{"compound": "CaAu8Al4", "space_group": "I4/mmm", "method": "r²SCAN", "bulk modulus K [GPa]": 112}
{"compound": "hexagonal RaMnO3", "space_group": "#194", "method": "r²SCAN+U", "bulk modulus K [GPa]": 90}